r²SCAN+D3(BJ) gives a 2D form of Sn2SeS3 (P-3m1) (2-layer stack) a conduction band minimum below the vacuum level of 5.2 eV.
PBEsol+D3(BJ) gives the (110) surface of SrCaPCl (P4/mmm) (6.1 Å thick layer) a conduction band minimum below the vacuum level of 2.5 eV.
RPBE predicts that a (001) film of KO4Cl (about 7 Å thick, with S for the outermost O) has a conduction band minimum below the vacuum level of 3.8 eV.
PBE+D2 gives a 2D form of ZrSSe (R3m) (3-layer stack) (remark: doubtful) a conduction band minimum below the vacuum level of 5.9 eV.
DFT (PBE) gives the (10-10) surface of BaSr2O3 (P-3m1) (12.8 Å film) a conduction band minimum below the vacuum level of 2.0 eV.
r²SCAN+D3(BJ) gives a 2D form of silicon arsenide a conduction band minimum below the vacuum level of 3.8 eV.
DFT (PBE) gives the (010) surface of AgTlTe (Pnma) (4.9 Å thick layer) (remark: doubtful: the cells may differ in a second way, such as a distortion that only some of them made, so their differences needn't come from the stated change) a conduction band minimum below the vacuum level of 3.2 eV.
HSE06 hybrid DFT predicts that the (11-20) surface of MgCdSTe (R3m) (6.5 Å thick layer) has a conduction band minimum below the vacuum level of 3.4 eV.
rev-vdW-DF2 gives a 2D form of AgBiPCl (R3m) (1-layer) (remark: doubtful) a conduction band minimum below the vacuum level of 3.9 eV.
DFT (PBE) predicts that the (11-20) surface of Zn2SSe (P3m1) (9.9 Å thick layer) has a conduction band minimum below the vacuum level of 3.8 eV.
optB88-vdW gives the (11-20) surface of PbSnTe3 (R3m) (6.5 Å thick layer) a conduction band minimum below the vacuum level of 4.7 eV.
DFT (PBE) predicts that the (0001) surface of alpha-quartz germanium dioxide (P3221) (9.4 Å thick layer) has a conduction band minimum below the vacuum level of 4.9 eV.
HSE06@PBE gives the (001) surface of PtPdSe4 (P21/c) (11.8 Å film) a conduction band minimum below the vacuum level of 4.4 eV.
r²SCAN+D3(BJ) gives a 2D form of 2H beta-gallium selenide (1-layer) a conduction band minimum below the vacuum level of 3.6 eV. Measurements on GaSe (phase not stated) find an electron affinity of 3.35 eV.
DFT (PBE) predicts that the (110) surface of MgHf2N3I (P4/mmm) (9.0 Å thick layer) has a conduction band minimum below the vacuum level of 4.7 eV.
HSE06@PBE gives the (11-20) surface of MgZnO2 (P3m1) (8.2 Å thick layer) a conduction band minimum below the vacuum level of 3.3 eV.
r2SCAN meta-GGA predicts that a 2D form of BiSbSeS2 (remark: doubtful) has a conduction band minimum below the vacuum level of 5.0 eV.
HSE06@PBE gives a 2D form of Sb2SeTe2 (R3m) (1-layer) (remark: doubtful) a conduction band minimum below the vacuum level of 4.3 eV.
RPBE+D3 gives a 2D form of Bi2Sb2SeSTe4 (remark: doubtful) a conduction band minimum below the vacuum level of 4.8 eV.
DFT (PBE) gives the (11-20) surface of In2GaAs2Sb (P3m1) (8.6 Å thick layer) a conduction band minimum below the vacuum level of 3.9 eV.
PBE+D3(BJ) predicts that a sheet of Sb2STe2 (R3m) (1 layer) (remark: doubtful) has a conduction band minimum below the vacuum level of 3.9 eV.
r2SCAN meta-GGA predicts that the (001) surface of cubic ruthenium ditelluride (12.8 Å thick layer) has a conduction band minimum below the vacuum level of 4.5 eV.
DFT-LDA predicts that a 2D form of boron nitride (P-6m2) (2-layer stack) (remark: doubtful) has a conduction band minimum below the vacuum level of 1.9 eV. As measured, BN (cubic, F-43m) has an electron affinity of -0.3 eV.
HSE06@PBE gives the (100) surface of InAl2P3 (I-4m2) (7.9 Å thick layer) a conduction band minimum below the vacuum level of 4.0 eV.